Simulation summary

L21 ScPd2Al, (1 1 0) surface plane, film thickness 11.1 Å by HSE06 -> WF 3.94 eV
YScSn (P4/nmm), (101) surface, 7.7 Å film by r2SCAN -> WF 2.45 eV
Ag7Al (I4/mmm, no. 139), (1 0 0) surface plane, film thickness 4.0 Å by r2SCAN -> WF 4.35 eV
SrRuIrGa2 (I-4m2, no. 119), (1 0 0) surface plane, film thickness 10.6 Å by HSE03 -> WF 3.91 eV
SrPdCuGe2 (I-4m2, no. 119), (1 0 0) surface plane, film thickness 4.3 Å by r2SCAN -> WF 3.54 eV
Nb4InTe4Se4 (F-43m, no. 216), (0 0 1) surface plane, film thickness 16.5 Å by HSE06 -> WF 5.29 eV
IrCu (C2/m), (100) surface, 4.3 Å film by r2SCAN -> WF 5.18 eV
MnCoNiSe3 (P21/m), sheet, 1 layer by rVV10 (remark: doubtful) -> WF 4.86 eV
AuCu5 (P-62m, no. 189), (10-10) surface plane, film thickness 7.8 Å by PBEsol -> WF 4.53 eV
Y2NiIn (P4/mmm, no. 123), (1 1 0) surface plane, film thickness 4.8 Å by LDA -> WF 3.39 eV
ScCu2Si (Cmcm, no. 63), (0 0 1) surface plane, film thickness 6.3 Å by PBEsol -> WF 4.06 eV
TaNb2Mo3 (P4/mmm, no. 123), (1 1 0) surface plane, film thickness 6.8 Å by PBEsol -> WF 4.71 eV
ZrNbCAs (P-3m1, no. 164), (11-20) surface plane, film thickness 5.0 Å by BEEF-vdW -> WF 4.15 eV
NbWGe2Si2 (C2/m, no. 12), (1 0 0) surface plane, film thickness 12.2 Å by r2SCAN -> WF 4.32 eV
La4Pd2Ag5 (P2/m, no. 10), (1 0 0) surface plane, film thickness 14.8 Å by r2SCAN -> WF 3.50 eV
VRh5, thin (010)-oriented layer, roughly 11 angstroms thick by PBEsol -> WF 4.83 eV
CoCu2Al4 (Cm, no. 8), (0 1 0) surface plane, film thickness 4.1 Å by PBEsol -> WF 4.35 eV
Y3Se2S2 (C2/m, no. 12), (0 0 1) surface plane, film thickness 6.8 Å by WC -> WF 3.85 eV
La5GaSe4 (I4/m), (100) surface, 19.2 Å film by HISS -> WF 2.48 eV
Sc4TiSb5 (I4/mmm, no. 139), (1 1 0) surface plane, film thickness 11.5 Å by PBEsol -> WF 4.19 eV
TaNbN2 (P-62m), (10-10) surface, 14.6 Å film by HSE12 -> WF 4.57 eV
Co2Pd2Ni5, (100) film, about 10 Å thick (on the ordered crystal's own axes) by BEEF-vdW -> WF 4.69 eV
LaPdCuSn2 (P2_1/m, no. 11), (0 1 0) surface plane, film thickness 13.4 Å by r²SCAN+SOC -> WF 4.07 eV
AlB2, thin (10-11)-oriented layer, ~10 Å thick, outermost Al replaced by In by r2SCAN (remark: doubtful) -> WF 3.36 eV